Computed values

Q: What does DFT-r2SCAN give for Zn2Al2S5 [P21] (at 300 K)?
A: The median mean free path of heat-carrying phonons is 210 nm, the median group velocity v$_{g}$ of the heat carriers is 2.8 km/s and the thermal-conductivity-weighted median phonon lifetime is 60 ps.

Task: estimate the DFT-r2SCAN result for CdCu$_{2}$ Laves phase [No. 194].
Answer: phonon cutoff energy 35 meV

Task: estimate the r²SCAN + SOC result for conduction-band electrons in Ta$_{2}$MgSr$_{3}$O$_{9}$ [No. 164].
Answer: maximum power factor divided by relaxation time at 300 K 8.4 ×10¹⁰ W/(m K² s), maximum power factor divided by relaxation time at 600 K 28 ×10¹⁰ W/(m K² s) and maximum power factor divided by relaxation time at 900 K 49 ×10¹⁰ W/(m K² s)

Q: What does DFT-r2SCAN give for AlB2-type TaB$_{2}$ (at 600 K)?
A: The cubic force at classical thermal amplitudes (% of harmonic) is 19, the Γ$_{4ph}$ as a percentage of Γ$_{total}$ for heat-carrying phonons is 13 and the percentage contribution of tunneling to thermal conductivity is 1.

Q: What does HSE06 + SOC give for BiAg$_{2}$LaO$_{2}$Se$_{2}$ [No. 99]?
A: The intrinsic σ/τ at 600 K is 0.0013 ×10¹⁸ per Ω m s and the intrinsic σ/τ at 900 K is 0.045 ×10¹⁸ per Ω m s.

Q: What does r²SCAN+rVV10 give for ScOI [No. 12]?
A: The phonon cutoff frequency is 639 cm-1, the highest longitudinal-optic mode frequency at the Brillouin zone centre is 616 cm-1, the phonon band center is 263 cm-1, the Debye temperature from the mean phonon frequency is 505 K, the largest phonon band gap is 0 cm-1 and the phonon zero-point energy E$_{ZP}$ is 49.0 meV per atom.

Task: estimate the DFT-r2SCAN result for Zr$_{7}$Ca$_{2}$O$_{16}$ [No. 148] (at 600 K).
Answer: single-grain lattice thermal conductivity κ$_{l}$ (a axis, 100 nm grain) 2.5 W m-1 K-1, lattice thermal conductivity along the b axis within a single 100 nm grain 2.5 W m-1 K-1 and c-axis κ$_{ph}$ within one 100 nm crystallite 2.4 W m-1 K-1

Task: estimate the DFT-r2SCAN result for MgB$_{2}$C$_{2}$ [No. 64].
Answer: rms displacement of Mg along the a axis at 298 K 0.087 Å, b-axis RMS displacement of Mg at 298 K 0.080 Å, u$_{rms}$,∥c(Mg, 298 K) 0.071 Å, rms displacement of B along the a axis at 298 K 0.055 Å, b-axis RMS displacement of B at 298 K 0.054 Å and u$_{rms}$,∥c(B, 298 K) 0.074 Å

Task: estimate the DFT-r2SCAN result for Lu3CuO6 [P-1] (at 300 K).
Answer: cubic force at classical thermal amplitudes (% of harmonic) 15, Γ$_{4ph}$ as a percentage of Γ$_{total}$ for heat-carrying phonons 8 and percentage contribution of tunneling to thermal conductivity 4

Task: estimate the r²SCAN+rVV10 result for Cu$_{2}$AgSbTe$_{4}$ [No. 121].
Answer: nearest-neighbour bond length d(Cu–Te) 2.55 Å, nearest-neighbour bond length d(Ag–Te) 2.76 Å and nearest-neighbour bond length d(Sb–Te) 2.81 Å

Task: estimate the DFT-r2SCAN result for SnGeSiO$_{6}$ [No. 149] (remark: without LO-TO splitting).
Answer: highest phonon wavenumber at q = 0 (without LO–TO splitting) 785 cm-1

Q: What does HSE06 + SOC give for holes in BaGe2P2 [P42mc]?
A: The (PF/τ)_max (300 K, abs(S) ≥ 100 μV/K) is 2.2 ×10¹⁰ W/(m K² s) and the (PF/τ)_max (600 K, abs(S) ≥ 100 μV/K) is 7.1 ×10¹⁰ W/(m K² s).

Task: estimate the HSE06 + SOC result for Ba2AuN [R-3m].
Answer: undoped electrical conductivity over relaxation time along the a axis at 600 K 0.0019 ×10¹⁸ per Ω m s, undoped electrical conductivity over relaxation time along the a axis at 900 K 0.073 ×10¹⁸ per Ω m s, intrinsic σ/τ along c at 600 K 0.0015 ×10¹⁸ per Ω m s and intrinsic σ/τ along c at 900 K 0.053 ×10¹⁸ per Ω m s

Task: estimate the r²SCAN + SOC result for conduction-band electrons in K$_{2}$Se$_{2}$ [No. 189] (remark: The undoped crystal's own electrons and holes change the coefficient by 10 μV/K or more up to 10¹⁸ per cm³ at 900 K, and the second set's often at heavier doping and lower temperature too. Those values hang on the gap, and on giving electrons and holes the same relaxation time. r2SCAN usually makes a gap too narrow. HSE06 gives these bands a gap of 1.54 eV).
Answer: Seebeck coefficient at 300 K and a carrier concentration of 1e+18 cm⁻³ -501 μV K⁻¹, Seebeck coefficient at 300 K and a carrier concentration of 1e+19 cm⁻³ -307 μV K⁻¹, Seebeck coefficient at 300 K and a carrier concentration of 1e+20 cm⁻³ -144 μV K⁻¹ and Seebeck coefficient at 300 K and a carrier concentration of 1e+21 cm⁻³ -68 μV K⁻¹

Task: estimate the DFT-r2SCAN result for tetragonal LuLiF$_{4}$.
Answer: phonon cutoff frequency 585 cm-1, highest longitudinal-optic mode frequency at the Brillouin zone centre 585 cm-1, phonon band center 292 cm-1, Debye temperature from the mean phonon frequency 559 K, largest phonon band gap 0 cm-1 and phonon zero-point energy E$_{ZP}$ 54.2 meV per atom

Q: What does DFT-r2SCAN give for NaCuZr2F11 [P-1]?
A: The dω_max/dP is 4.9 cm-1/GPa, the Grüneisen parameter of the highest-frequency mode is 0.27 and the bulk modulus of elasticity is 35 GPa.